First-principles data

With HSE06 hybrid DFT, we obtain for Si-site Re (Re_Si) in alpha-quartz silicon dioxide (P3_221, #154) (charge -1, spin 2, about C2 symmetry, nucleus: Re with 4 O at 1.95 to 1.98 Å, part of the defect and with the most spin) (remark: the ground state is unsure) a spin-up minus spin-down electron count in the atom's Voronoi cell of 3.168 electrons, a s-orbital spin population in the atom's PAW sphere of 0.092 electrons, a local p-channel spin population (PAW-sphere projection) of 0.046 electrons and a d-projected spin magnetization within the atom's PAW sphere of 2.897 electrons.
Calculations on TiSi2 (titanium disilicide) (Fddd, #70) (C54 structure, axes b < a < c, in uniaxial strain normal to (001), lateral lattice held) with DFT (PBEsol) (remark: past the first instability in r2SCAN) yield a true tensile stress at 30% strain of 30.5 GPa.
Calculations on atomic fluorine on hydrogen-terminated silicon (111) with one hydrogen per top-layer silicon atom (coverage 0.87 per nm²) with ωB97M-V//r2SCAN+rVV10 (remark: not checked against measurements; a bond of the surface opens) yield an adsorption energy E_ads (negative = exothermic) of -3.17 eV and an adsorption energy relative to ½ F2 of -2.35 eV.
With r2SCAN-D4//ωB97X-D3(BJ), we obtain for gaseous CrI (name: chromium monoiodide) (remark: not checked against measurements; includes a large, rough spin-orbit shift) a vertical ionisation energy (VIE) of 7.89 eV and an adiabatic ionization energy (AIE) of 7.89 eV.
Calculations on Si-site Bi (Bi_Si) in β-silicon nitride (net spin 0 μB at charge +1 and 1 μB at charge 0) with HISS (remark: one charge is never the lowest (negative U); such values missed their lab check) yield a vertical emission energy for radiative capture of an electron by the defect in charge state +1 of 2.87 eV, a Franck-Condon photoionization energy for electron release from charge 0 of 4.85 eV, a vertical PL energy, valence band hole captured by the defect at q = 0 of 1.78 eV and an E_opt (vertical), hole photoionization to the valence band from charge +1 of 3.75 eV.
With r2SCAN+rVV10, we obtain for a freestanding (112)-oriented tetragonal HfO2 (P42/nmc) thin film with a thickness of 8 cation layers (indexed on a 3.6 × 3.6 × 5.2 Å cell, with 1 × (O replaced by 2 Cl) on each face per 36 Å² cell) (remark: not checked against measurements; it may have no barrier to the lower form; only metastable) an interlayer separation Δz between cation planes 1 and 2 (plane 1 at the surface, two-face average) of 1.678 Å, an interlayer separation Δz between cation planes 2 and 3 (plane 1 at the surface, two-face average) of 1.847 Å, an interlayer separation Δz between cation planes 3 and 4 (plane 1 at the surface, two-face average) of 1.815 Å and an interlayer separation Δz between cation planes 4 and 5 (plane 1 at the surface, two-face average) of 1.789 Å.
Calculations on an H atom (neighbours In at 1.80 Å (which has 5 O), Zn at 1.94 Å (4 O), Zn at 2.12 Å (4 O); nearest O at 2.17 and 2.44 Å) at interstitial H (charge -1; as H on metal; nearest metals In at 1.8 Å, Zn at 1.9 Å, Zn at 2.1 Å, Zn at 2.3 Å and In at 3.2 Å) in amorphous InGaZnO4 quenched at 3 K/ps with LAK on r2SCAN geometries (remark: such values missed their lab check, which had only other elements; a learned potential made the glass; usually not the lowest form at this charge; includes a lasting rearrangement of the glass; the sign means little, as η is near 1) yield a ²H quadrupole coupling constant C_Q of 0.036 MHz and a quadrupole asymmetry parameter η of 0.86.
Calculations on the reaction Cl* + H* → HCl(g) (recombinative desorption) at neighbouring atoms of two dimers in one row (Ge-Cl and Ge-H) on otherwise H-covered Si(001)-2×1, with its top three layers of Ge (2.36 nm² cell) with rev-vdW-DF2//r2SCAN+rVV10 (remark: not checked against measurements) yield an E_rxn to fully separated products of 1.93 eV, a ΔE_r to the adsorbed product state, prior to desorption of 1.60 eV and an energy of desorption of the gaseous product of 0.33 eV.
With r2SCAN meta-GGA, we obtain for an O atom (bonded to 3 In and 1 Zn at 2.00 to 2.46 Å) in amorphous mixed oxide of indium, gallium and zinc in the atomic proportions 2:1:3 (defect-free, quenched sample 1) (remark: such values missed their lab check; a learned potential made the glass) a ¹⁷O quadrupole coupling constant (C_Q) of 4.21 MHz and a quadrupole asymmetry parameter η of 0.17.
With ωB97M-V//PBE0-D3(BJ), we obtain for the gas-phase reaction [Sn(OiPr)2]2 → 2 Sn(OiPr)2 (remark: not checked against measurements) a dissociation enthalpy at 298 K of 178.5 kJ mol⁻¹, a Gibbs free energy of reaction at 298 K and 1 bar of 108 kJ mol⁻¹, a Gibbs free energy of reaction at 500 K and 1 bar of 60 kJ mol⁻¹ and a Gibbs free energy of reaction at 700 K and 1 bar of 14 kJ mol⁻¹.
Calculations on the etch step *Sr + *OH + HBr(g) → *Sr-Br + H2O(g) (HBr turning OH into H2O, with its Br going to Sr; once the site has reacted with 1 HBr) on bare (001) face of tetragonal-phase SrTiO3, terminated by a SrO plane (1.21 nm² cell) with rev-vdW-DF2//r2SCAN+rVV10 (remark: not checked against measurements; a barrierless path may exist; a higher saddle may lie on the way; no saddle was found) yield an activation barrier relative to the initial state of 1.01 eV.
Calculations on As_2O≡Ga• near Al2O3 on cation-terminated In0.5Ga0.5As(001) (0.5 Å into the In0.5Ga0.5As from interface 2, the lower cation-terminated (001) face of In0.5Ga0.5As against Al2O3, total charge 0, reaction: Ga-H + H2O → Ga-OH + H2) with r2SCAN meta-GGA (remark: one path at one site in one model; an end point may not be fully relaxed; more than one step, with one saddle converged; the path dips below its end; the products have a lower arrangement; not checked against measurements) yield a barrier height for the reverse reaction of 0.44 eV.